Calculated properties

We ran r²SCAN on Ti2SnAs (P-6m2) and found that its calculated energy gap is 0.0 eV.
When chalcopyrite zinc germanium arsenide is calculated with a fit to the RPA's screening (on r2SCAN's bands), the inverse screening length is 1.20 Å⁻¹.
We ran r2SCAN+rVV10 on In2HfCl6 (Fm-3m) and found that its heat of formation is -1.7 eV atom⁻¹.
When InS (indium monosulfide) (R3m) is calculated with r2SCAN+rVV10, the D_calc is 4.63 g/cc and the E_coh is 3.55 eV atom⁻¹. In experiments on InS (Pnnm), the density is 5.18 g/cm³.
We ran r²SCAN on YB₃O₆ (yttrium metaborate) (P6₃/m) and found that its heat of formation is -2.9 eV atom⁻¹.
We ran r²SCAN on InHf₂B (P6₃/mmc) and found that its V/N is 19 A^3/atom.
When Na5NbO5 (C2/c) is calculated with DD-r2SCANH with spin-orbit coupling, the DD-r²SCANH direct–fundamental gap difference Eg,dir − Eg is 0.00 eV.
We ran r2SCAN, from the optical spectrum on PdSr₂SiC₆ (P6̄m2) and found that its free-carrier plasma frequency ωp is 3.95 eV.
When VReO6 (I4) is calculated with r²SCAN, the heat of formation is -2.0 eV atom⁻¹.
We ran r2SCAN+rVV10, from the Fermi surface on Y₃Ge₃H₂ (Cmcm) and found that its ⟨ωp⟩ is 2.56 eV.
We ran GGA-PBEsol on MgNa₂P (P4/nmm) and found that its resistivity ρ at 300 K is 16 micro-ohm cm.
We ran r²SCAN on W₄Rb₂O₁₃ (Pbcm) (remark: without LO-TO splitting) and found that its highest-frequency Γ mode without LO–TO splitting is 968 cm-1.